Computed values

hexagonal BaZnAl (space group P6̄m2, no. 187) was studied in DFT-LDA, where its ΔH_f equals -0.2 eV per atom.

monoclinic Cs₃BiF₆ (space group P2₁/c, no. 14) was studied in GGA-PBE, where its ΔH_f equals -2.7 eV per atom.

Within r²SCAN, hexagonal LiFeScS₃ (space group P6₃22, no. 182) is found to have a ΔH_f of -1.5 eV per atom.

hexagonal Co₂Ta₉S₆ (space group P6̄2m, no. 189) was studied in r²SCAN, where its ΔH_f equals -0.8 eV per atom.

Within r²SCAN, monoclinic K₂(OH)Br (space group P2₁/m, no. 11) is found to have a ΔH_f of -1.7 eV per atom.

monoclinic AgUVO₆ (space group P2₁/c, no. 14) was studied in r2SCAN+U, where its ΔH_f equals -2.4 eV per atom.

Within r2SCAN+U, rhombohedral Ba₄NiRe₂O₁₂ (space group R3m, no. 160) is found to have a ΔH_f of -2.5 eV per atom.

Within r2SCAN+rVV10, monoclinic Tl₂MnCr₂O₆ (space group P2₁/c, no. 14) is found to have a ΔH_f of -1.9 eV per atom.

monoclinic Na₂LiScO₂(N₃)₂ (space group C2/m, no. 12) was studied in r2SCANh, where its ΔH_f equals -1.1 eV per atom.

tetragonal Sr₂YCu₂NbO₈ (space group P4/mmm, no. 123) was studied in r²SCAN, where its ΔH_f equals -2.6 eV per atom.

Within GGA-PBE, tetragonal K₄ZrTe₄ (space group P4̄2₁c, no. 114) is found to have a ΔH_f of -1.0 eV per atom.

Ti3MnOs3Ir (space group R-3m) was studied in r²SCAN, where its ΔH_f equals -0.7 eV per atom.